Simulation summary

DFT-PBEsol gives co-substituted antipolar Pbca-ZrO2 with Ga at a cation fraction of 6.25% and F at an anion fraction of 3.12% (fully relaxed Zr30Ga2O62F2 supercell, one special quasi-random structure) (remark: not checked against measurements) a ΔE relative to the polar Pca2_1 phase of 3.1 meV per formula unit.
DFT-r2SCAN gives (Gd, Nb) co-doped monoclinic HfO2 (P21/c) with 12.5% Gd and 12.5% Nb on the cation sites (fully relaxed Hf24Gd4Nb4O64 supercell, one special quasi-random structure) (remark: not checked against measurements) a ΔE relative to the polar Pca2_1 phase of -32.6 meV per formula unit.
DFT (LDA) gives P42/nmc-phase HfO2 whose cation sites are 18.8% Nd and whose O sites are 4.69% vacant, the vacancies compensating the dopant (fully relaxed Hf26Nd6O61 supercell, one special quasi-random structure) (remark: the same calculation in r2SCAN+rVV10 missed its lab check; the polar phase is strongly distorted; the tetragonal cell is distorted, and is tetragonal only on average; nearer to cubic than to tetragonal) a ΔE relative to the polar Pca2_1 phase of -81.9 meV per formula unit.
DFT-r2SCAN gives bismuth-doped ZrO2, antipolar orthorhombic phase (Pbca), 18.8% of cation sites doped, 4.69% of oxygen sites vacant as compensation (fully relaxed Zr26Bi6O61 supercell, one special quasi-random structure) (remark: not checked against measurements; a more distorted form of the stress-free polar phase is lower) a ΔE relative to the polar Pca2_1 phase of 5.9 meV per formula unit.
DFT-r2SCAN predicts that tetragonal (P42/nmc) HfO2 with Ti on 6.25% of the cation sites (stress-free, one quasi-random Hf30Ti2O64 cell) (remark: the same calculation in r2SCAN+rVV10 missed its lab check) has a ΔE relative to the polar Pca2_1 phase of 59.0 meV per formula unit.
DFT (LDA) gives P21/c-phase ZrO2 doped with tantalum (12.5% of cation sites), charge-balanced by cation vacancies (3.12% of cation sites) (fully relaxed Zr27Ta4O64 supercell, one special quasi-random structure) (remark: not checked against measurements) a ΔE relative to the polar Pca2_1 phase of -39.3 meV per formula unit.
r2SCAN+rVV10 gives monoclinic P21/c Hf0.5Zr0.5O2 with uncompensated V_O on 1.56% of the O sites (fully relaxed Hf16Zr16O63 supercell, one special quasi-random structure) (remark: not checked against measurements) a ΔE relative to the polar Pca2_1 phase of -32.8 meV per formula unit.
DFT-PBEsol predicts that P42/nmc-phase HfO2 whose cation sites are 18.8% Er and whose O sites are 4.69% vacant, the vacancies compensating the dopant (fully relaxed Hf26Er6O61 supercell, one special quasi-random structure) (remark: the same calculation in r2SCAN+rVV10 missed its lab check; the polar phase is strongly distorted; the tetragonal cell is distorted, and is tetragonal only on average; nearer to cubic than to tetragonal) has a ΔE relative to the polar Pca2_1 phase of -45.3 meV per formula unit.
r2SCAN+rVV10 predicts that antipolar o-HfO2 (Pbca) with 3.12% of cation sites occupied by Lu and 3.12% by Nb (fully relaxed Hf30LuNbO64 supercell, one special quasi-random structure) (remark: not checked against measurements) has a ΔE relative to the polar Pca2_1 phase of -19.7 meV per formula unit.
HSE06 on r2SCAN+rVV10 geometries gives P21/c ZrO2 with 6.25% of the cations replaced by Nd, charge-balanced by O vacancies at 1.56% site concentration (fully relaxed Zr30Nd2O63 supercell, one special quasi-random structure) (remark: not checked against measurements) a ΔE relative to the polar Pca2_1 phase of -39.4 meV per formula unit.
DFT-r2SCAN predicts that antipolar orthorhombic (Pbca) Hf0.5Zr0.5O2 with Ga on 6.25% of the cation sites and compensating vacancies on 1.56% of the O sites (stress-free, one quasi-random Hf15Zr15Ga2O63 cell) (remark: not checked against measurements) has a ΔE relative to the polar Pca2_1 phase of 1.2 meV per formula unit.
r2SCAN+rVV10 gives Ti-doped Pbcn Hf0.5Zr0.5O2 (9.38 cat.% Ti) (fully relaxed Zr15Hf14Ti3O64 supercell, one special quasi-random structure) (remark: not checked against measurements) a ΔE relative to the polar Pca2_1 phase of 54.2 meV per formula unit.
DFT-PBEsol predicts that tin-doped tetragonal-phase HfO2 (P42/nmc), doping level 6.25% of cation sites (fully relaxed Hf30Sn2O64 supercell, one special quasi-random structure) (remark: the same calculation in r2SCAN+rVV10 missed its lab check) has a ΔE relative to the polar Pca2_1 phase of 67.6 meV per formula unit.
DFT-r2SCAN predicts that P21/c ZrO2 with 9.38% of the cations replaced by Zn, charge-balanced by O vacancies at 4.69% site concentration (fully relaxed Zr29Zn3O61 supercell, one special quasi-random structure) (remark: not checked against measurements) has a ΔE relative to the polar Pca2_1 phase of -45.1 meV per formula unit.
r2SCAN+rVV10 gives antipolar orthorhombic (Pbca) HfO2 with Zr on 75% of the cation sites, with the dopants filling adjacent cation planes in turn, normal to the polar phase's c axis (Zr24Hf8O64 periodic cell, no epitaxial constraint, relaxed lattice) (remark: not checked against measurements) a ΔE relative to the polar Pca2_1 phase of -15.3 meV per formula unit.
DFT-r2SCAN gives ZrO2 in the antipolar orthorhombic Pbca structure with a non-compensated O vacancy content of 3.12% (per O site) (Zr32O62 periodic cell, no epitaxial constraint, relaxed lattice) (remark: not checked against measurements) a ΔE relative to the polar Pca2_1 phase of -12.5 meV per formula unit.
HSE06 on r2SCAN+rVV10 geometries predicts that gadolinium and cerium co-doped monoclinic HfO2 (P21/c) on 12.5% and 6.25% of cation sites respectively, with 3.12% of O sites vacant for charge compensation (fully relaxed Hf26Gd4Ce2O62 supercell, one special quasi-random structure) (remark: not checked against measurements; the polar phase is strongly distorted) has a ΔE relative to the polar Pca2_1 phase of -17.2 meV per formula unit.
DFT-r2SCAN predicts that co-substituted antipolar Pbca-Hf0.5Zr0.5O2 with Gd at a cation fraction of 6.25% and F at an anion fraction of 3.12% (fully relaxed Hf15Zr15Gd2O62F2 supercell, one special quasi-random structure) (remark: not checked against measurements) has a ΔE relative to the polar Pca2_1 phase of -10.0 meV per formula unit.
DFT-r2SCAN gives cation–anion co-doped tetragonal HfO2 (P42/nmc) with Nb on 12.5% of cation sites and N on 6.25% of anion sites (fully relaxed Hf28Nb4O60N4 supercell, one special quasi-random structure) (remark: the same calculation in r2SCAN+rVV10 missed its lab check) a ΔE relative to the polar Pca2_1 phase of 59.4 meV per formula unit.
DFT-PBEsol predicts that P21/c Hf0.5Zr0.5O2 with 6.25% of the cations replaced by Be, charge-balanced by O vacancies at 3.12% site concentration (fully relaxed Hf15Zr15Be2O62 supercell, one special quasi-random structure) (remark: not checked against measurements) has a ΔE relative to the polar Pca2_1 phase of -50.5 meV per formula unit.
DFT-r2SCAN gives (Ca, W) co-doped monoclinic Hf0.5Zr0.5O2 (P21/c) with 6.25% Ca and 6.25% W on the cation sites (fully relaxed Hf14Zr14Ca2W2O64 supercell, one special quasi-random structure) (remark: not checked against measurements) a ΔE relative to the polar Pca2_1 phase of -43.1 meV per formula unit.
DFT-r2SCAN predicts that manganese-doped HfO2, antipolar orthorhombic phase (Pbca), 6.25% of cation sites doped, 3.12% of oxygen sites vacant as compensation (fully relaxed Hf30Mn2O62 supercell, one special quasi-random structure) (remark: not checked against measurements) has a ΔE relative to the polar Pca2_1 phase of -14.4 meV per formula unit.
DFT-r2SCAN gives cerium-doped tetragonal-phase Hf0.5Zr0.5O2 (P42/nmc), doping level 9.38% of cation sites (fully relaxed Zr15Hf14Ce3O64 supercell, one special quasi-random structure) (remark: the same calculation in r2SCAN+rVV10 missed its lab check) a ΔE relative to the polar Pca2_1 phase of 35.8 meV per formula unit.
HSE06 on r2SCAN+rVV10 geometries gives Ge-substituted tetragonal ZrO2 (P42/nmc) with a dopant cation fraction of 12.5% and dopant clustering on neighboring sites (Zr28Ge4O64 periodic cell, no epitaxial constraint, relaxed lattice) (remark: the same calculation in r2SCAN+rVV10 missed its lab check) a ΔE relative to the polar Pca2_1 phase of -1.7 meV per formula unit.
HSE06 on r2SCAN+rVV10 geometries gives orthorhombic HfO2 (Pbcn, nonpolar) doped with 6.25 cation% Y and 3.12 anion% F (fully relaxed Hf30Y2O62F2 supercell, one special quasi-random structure) (remark: not checked against measurements) a ΔE relative to the polar Pca2_1 phase of 11.2 meV per formula unit.
DFT-r2SCAN gives P21/c Hf0.5Zr0.5O2 with 6.25% of the cations replaced by B, charge-balanced by O vacancies at 1.56% site concentration (fully relaxed Hf15Zr15B2O63 supercell, one special quasi-random structure) (remark: not checked against measurements) a ΔE relative to the polar Pca2_1 phase of -57.2 meV per formula unit.
HSE06 on r2SCAN+rVV10 geometries predicts that P21/c ZrO2 with 6.25% of the cations replaced by B, charge-balanced by O vacancies at 1.56% site concentration (fully relaxed Zr30B2O63 supercell, one special quasi-random structure) (remark: not checked against measurements) has a ΔE relative to the polar Pca2_1 phase of -77.3 meV per formula unit.
HSE06 on r2SCAN+rVV10 geometries gives tetragonal ZrO2:La,Ta (P42/nmc, 3.12% La and 3.12% Ta relative to all cations) (fully relaxed Zr30LaTaO64 supercell, one special quasi-random structure) (remark: the same calculation in r2SCAN+rVV10 missed its lab check) a ΔE relative to the polar Pca2_1 phase of 28.0 meV per formula unit.
DFT-PBEsol predicts that monoclinic ZrO2 (space group P21/c) with 6.25% Si on the cation sublattice, the dopants stacked plane by plane in adjacent cation planes perpendicular to the c axis of the polar phase (Zr30Si2O64 periodic cell, no epitaxial constraint, relaxed lattice) (remark: not checked against measurements; the monoclinic phase is strongly distorted) has a ΔE relative to the polar Pca2_1 phase of -54.6 meV per formula unit.
HSE06 on r2SCAN+rVV10 geometries predicts that Pb:Hf0.5Zr0.5O2 in the non-polar Pbcn phase, with Pb on 3.12% of cation sites and compensating V_O on 1.56% of O sites (fully relaxed Zr16Hf15PbO63 supercell, one special quasi-random structure) (remark: not checked against measurements) has a ΔE relative to the polar Pca2_1 phase of 31.0 meV per formula unit.
DFT (LDA) predicts that tetragonal (P42/nmc) HfO2 with Zr on 50% of the cation sites, the dopants occupying adjacent cation planes in turn, normal to the c axis of the polar phase (Hf16Zr16O64 periodic cell, no epitaxial constraint, relaxed lattice) (remark: the same calculation in r2SCAN+rVV10 missed its lab check) has a ΔE relative to the polar Pca2_1 phase of 39.2 meV per formula unit.
DFT-PBEsol predicts that antipolar orthorhombic (Pbca) Hf0.5Zr0.5O2 with In on 12.5% of the cation sites and Nb on 12.5% of the cation sites (stress-free, one quasi-random Hf12Zr12In4Nb4O64 cell) (remark: not checked against measurements) has a ΔE relative to the polar Pca2_1 phase of -11.3 meV per formula unit.